[EAM (force field)] Co1 Cu2 Ni1 Ti4 (P4mm, #99), (110) in-plane biaxial strain of +3.6%: elastic strain energy = 22.52 meV atom⁻¹, average in-plane stress (tensile positive) = 6.243 GPa
[PBE] Ge5 Si9 (Cm, #8), [001], [010] shear strain component = +2.4%: average nearest-neighbour interatomic distance = 2.387 angstrom, distance from germanium to the closest atom in its first coordination shell = 2.409 angstrom, largest Ge–ligand distance in the first coordination shell = 2.490 angstrom